Computed values

Within rev-vdW-DF2//r2SCAN+rVV10, the removal of one surface atom as H2O(g) on surface obtained by adsorbing 1.7 HBr per nm² on the bare (111) face of bixbyite-structured In2O3 (A = 1.78 nm² per surface cell) (remark: not checked against measurements; an upper bound) is found to have a ΔE_rem (minimum over sites found, any ligands supplied by the surface) of 2.33 eV.

Within PBEsol ΔSCF on r2SCAN+rVV10 geometries, an O atom (bonded to C, and to 3 Co of the surface) of intact adsorbed MeCHO on clean (0001) surface of cobalt (areal coverage of 1.19 per square nanometer) is found to have a BE(O 1s) relative to the Fermi edge with single-line experimental calibration of 531.64 eV.

the decomposition of the NO adsorbate to N and O adatoms on mixed Co/Si-terminated CoSi(100) was studied in harmonic transition-state theory on rev-vdW-DF2 (remark: this method missed its lab check on barriers), where its base-10 logarithm of the forward reaction rate constant in s⁻¹ at 200 °C equals 2.4, its base-10 logarithm of the forward reaction rate constant in s⁻¹ at 300 °C equals 4.0, its base-10 logarithm of the forward reaction rate constant in s⁻¹ at 400 °C equals 5.2 and its log10 of the backward rate constant in site⁻¹ s⁻¹ at 300 °C and unit coverages equals -6.9.

Within DD-RSH-CAM, substitutional Sc on the Sn site in rutile SnO2 is found to have a distance between Sc and its nearest neighbor O in the +1 charge state of 1.97 Å, an off-center distance of the Sc dopant, charge state +1 of 0.29 Å, a distance between Sc and its nearest neighbor O in the 0 charge state of 2.01 Å, an off-center distance of the Sc dopant, charge state 0 of 0.16 Å, a distance between Sc and its nearest neighbor O in the -1 charge state of 2.11 Å and an off-center distance of the Sc dopant, charge state -1 of 0.00 Å.